DFT results

PET-OMAD-S (machine-learned potential) run on hexagonal Ti6Ga2As [P-62m, No. 189] finished: shear modulus (Hill average) = 46.58 GPa, Young's modulus (Hill average) = 123.8 GPa, elastic constant C11 = 194.8 GPa, elastic constant C12 = 80.68 GPa, elastic constant C13 = 108.4 GPa, elastic constant C33 = 124.6 GPa